- gas-phase dissociation SnMe3(SMe)⁺ → SnMe3 + SMe⁺: ωB97M-V//ωB97X-D3(BJ) (remark: not checked against measurements) reaction energy for dissociation at 0 K 4.22 eV
- SeHF⁺ → F⁺ + SeH in the gas phase: ωB97M-V//ωB97X-D3(BJ) (remark: not checked against measurements) reaction energy for dissociation at 0 K 10.88 eV
- gas-phase dissociation n-C3F7⁺ → C3F6⁺ + F, parent molecule: heptafluoropropyl radical: ωB97M-V//ωB97X-D3(BJ) (remark: not checked against measurements) reaction energy for dissociation at 0 K 3.76 eV
- gas-phase dissociation GaCl2(NMe2)⁺ → GaCl(NMe2) + Cl⁺: ωB97M-V//ωB97X-D3(BJ) (remark: not checked against measurements) reaction energy for dissociation at 0 K 8.99 eV
- gas-phase dissociation N2F4⁺ → NF2⁺ + NF2, parent molecule: tetrafluorohydrazine: ωB97M-V//ωB97X-D3(BJ) (remark: not checked against measurements) reaction energy for dissociation at 0 K 0.98 eV
- unimolecular decomposition of the isolated Mo(C2H4)(CO)4 cation to Mo(CO)4 + C2H4⁺: ωB97M-V//ωB97X-D3(BJ) (remark: not checked against measurements; far from the other functionals) reaction energy for dissociation at 0 K 4.11 eV
- SF⁺ + F dissociation pathway of isolated SF2⁺: ωB97M-V//ωB97X-D3(BJ) (remark: not checked against measurements) reaction energy for dissociation at 0 K 4.05 eV
- the gas-phase dissociation In(SH)⁺ → In + SH⁺: ωB97M-V//ωB97X-D3(BJ) (remark: not checked against measurements) reaction energy for dissociation at 0 K 5.05 eV
- gas-phase dissociation (CF3)2CHOH⁻ (rearranged) → CF3CHCF3⁻ + OH, parent molecule: hexafluoroisopropanol: ωB97M-V//ωB97X-D3(BJ) (remark: not checked against measurements) reaction energy for dissociation at 0 K 1.58 eV
- GaOF⁺ → O⁺ + GaF in the gas phase: ωB97M-V//ωB97X-D3(BJ) (remark: not checked against measurements) reaction energy for dissociation at 0 K 5.94 eV
- gas-phase reaction SiHFBr2⁻ → SiHBr2 + F⁻: ωB97M-V//ωB97X-D3(BJ) (remark: not checked against measurements) reaction energy for dissociation at 0 K 3.85 eV
- dissociation of HfCl2Br2⁻ into HfClBr2⁻ and Cl in the gas phase: ωB97M-V//ωB97X-D3(BJ) (remark: not checked against measurements) reaction energy for dissociation at 0 K 5.13 eV
- the gas-phase dissociation PH2(vinyl)⁺ → PH(vinyl) + H⁺: ωB97M-V//ωB97X-D3(BJ) (remark: not checked against measurements) reaction energy for dissociation at 0 K 7.99 eV
- gas-phase dissociation CH2=CMeCOOMe⁻ → CH3C(CH2)C(O)OCH2 + H⁻, parent molecule: methyl methacrylate: ωB97M-V//ωB97X-D3(BJ) (remark: not checked against measurements; a structure keeps a stray imaginary mode; the ion is at best metastable) reaction energy for dissociation at 0 K 3.27 eV
- gas-phase dissociation AlH(NHMe)⁺ → AlH + NHMe⁺ (rearranged): ωB97M-V//ωB97X-D3(BJ) (remark: not checked against measurements) reaction energy for dissociation at 0 K 1.92 eV
- gas-phase reaction HfF3(OH)⁻ → HfF2(OH) + F⁻: ωB97M-V//ωB97X-D3(BJ) (remark: not checked against measurements) reaction energy for dissociation at 0 K 3.62 eV
- gas-phase dissociation CuCp(C2Me2)⁺ → CuCp + MeC≡CMe⁺, C2Me2: 2-butyne: ωB97M-V//ωB97X-D3(BJ) (remark: not checked against measurements) reaction energy for dissociation at 0 K 3.89 eV
- the gas-phase dissociation Hf(NMe2)2(OEt)⁻ → Hf(NMe2)2⁻ + OEt: ωB97M-V//ωB97X-D3(BJ) (remark: not checked against measurements; a structure keeps a stray imaginary mode) reaction energy for dissociation at 0 K 5.10 eV
- the gas-phase dissociation Rh(Me-amd)⁻ → Rh + Me-amd⁻, Me-amd: N,N'-dimethylacetamidinato: ωB97M-V//ωB97X-D3(BJ) (remark: not checked against measurements; a ground state's spin is unsure; an atom's spin-orbit lowering may be too small) reaction energy for dissociation at 0 K 1.59 eV
- gas-phase dissociation Zr(NH2)(NMe2)⁺ → Zr(NH2)⁺ + NMe2: ωB97M-V//ωB97X-D3(BJ) (remark: not checked against measurements) reaction energy for dissociation at 0 K 4.11 eV
- gas-phase dissociation PCl2(NHtBu)⁻ (in loosely held pieces) → PCl2⁻ + NHtBu: ωB97M-V//ωB97X-D3(BJ) (remark: not checked against measurements) reaction energy for dissociation at 0 K 2.76 eV
- SiBr3I⁺ → I⁺ + SiBr3 in the gas phase: ωB97M-V//ωB97X-D3(BJ) (remark: not checked against measurements) reaction energy for dissociation at 0 K 3.60 eV
- gas-phase dissociation Sn(iPr)⁺ → Sn⁺ + iPr: ωB97M-V//ωB97X-D3(BJ) (remark: not checked against measurements) reaction energy for dissociation at 0 K 2.34 eV
- BH3(NH3)⁺ → H⁺ + BH2(NH3) in the gas phase: ωB97M-V//ωB97X-D3(BJ) (remark: not checked against measurements) reaction energy for dissociation at 0 K 8.68 eV
- dissociation of MnOCl2⁻ into MnCl2⁻ and O in the gas phase: ωB97M-V//ωB97X-D3(BJ) (remark: not checked against measurements; unsure, as CCSD(T) disagrees; spin-contaminated) reaction energy for dissociation at 0 K 4.17 eV
- the gas-phase dissociation Ge2H4⁺ → GeH2GeH + H⁺, parent molecule: digermene: ωB97M-V//ωB97X-D3(BJ) (remark: not checked against measurements; unsure, as CCSD(T) disagrees) reaction energy for dissociation at 0 K 8.42 eV
- gas-phase dissociation CF3OCF=CF2⁺ → CF3OCFCF + F⁺, parent molecule: perfluoro(methyl vinyl ether): ωB97M-V//ωB97X-D3(BJ) (remark: not checked against measurements) reaction energy for dissociation at 0 K 13.55 eV
- the gas-phase dissociation Mo(NtBu)Br⁺ → Mo(NtBu) + Br⁺: ωB97M-V//ωB97X-D3(BJ) (remark: not checked against measurements; a ground state's spin is unsure) reaction energy for dissociation at 0 K 8.76 eV
- gas-phase dissociation SbCl2(NHMe)⁺ → SbCl2⁺ + NHMe: ωB97M-V//ωB97X-D3(BJ) (remark: not checked against measurements; the ion is at best metastable) reaction energy for dissociation at 0 K 2.29 eV
- gas-phase dissociation Si(vinyl)⁻ → Si⁻ + C2H3: ωB97M-V//ωB97X-D3(BJ) (remark: not checked against measurements) reaction energy for dissociation at 0 K 3.21 eV
- bond cleavage in isolated SiH2(OSiH3)⁻ giving SiH2⁻ + SiH3O: ωB97M-V//ωB97X-D3(BJ) (remark: not checked against measurements) reaction energy for dissociation at 0 K 4.92 eV
- gas-phase dissociation 2-C5F8⁻ → CF3CFCCCF3⁻ + F, parent molecule: octafluoro-2-pentyne: ωB97M-V//ωB97X-D3(BJ) (remark: not checked against measurements) reaction energy for dissociation at 0 K 2.62 eV